First-principles data

With vdW-DF-cx, we obtain for rhodium nickel platinum germanide (Rh4Ni3PtGe4) in No. 215 a N(E) within ~0.4 eV of EF of 0.466 states/eV per atom.
Calculations on intermetallic Pt7Ni4 in No. 2 (+2% biaxial strain in the (010) plane, other dimensions held) with DFT-r2SCAN yield a magnetic moment of 0.6 μB/atom.
With MACE-MPA-0 (machine-learned potential), we obtain for intermetallic V3Co2Pt in No. 123 (remark: without LO-TO splitting) a top zone-centre optical mode of 229 cm^-1.
Calculations on WC-type NbN (+4.5% shear strain between [11-20] and [1-100]) with DFT-r2SCAN yield a N(E) within ~0.2 eV of EF of 0.077 states/eV per atom, a strain energy of 13.78 meV per atom and a shear stress of 9.089 GPa.
Calculations on TlNa2SbO4 in No. 121 with LAK yield an electron effective mass of 0.87 mₑ.
Calculations on radium platinum chloride (RaPtCl6) in No. 166 with DFT-HSE06 (remark: doubtful) yield an electron effective mass of 0.60 mₑ.
With DFT (LDA), we obtain for In3AgAu2Y2Ca in No. 46 (remark: doubtful: it includes the strain energy of another functional's geometry) a formation energy of -0.7 eV/atom.
With DFT-r2SCAN, we obtain for cesium tantalum fluoride (CsTaF3) in No. 194 a formation energy of -2.3 eV/atom.
Calculations on Ta2V4FeIr in Pm (+0.5% uniaxial strain along [010]) with DFT-HSE06 yield a N(E) within ~0.2 eV of EF of 0.421 states/eV per atom.
Calculations on MgHg3S2Se2 in R3m (on the lattice of MgCd3S2Se2) with DFT-PBEsol yield a mean distance to the closest neighbouring atom of 2.546 angstrom and an average nearest-neighbor distance at the 4-coordinate Hg site of 2.587 angstrom.
With SOGGA11, we obtain for Pb4CdS5 in R-3m a theoretical electronic band gap of 0.3 eV.
With HSE06+D3, we obtain for C14H8Hg2I4S6 in No. 2 (+1.5% biaxial strain in the (001) plane) a longest Hg bond length in the first coordination shell of 2.861 angstrom and a relative change in the (001) interplanar spacing of -1.608 %.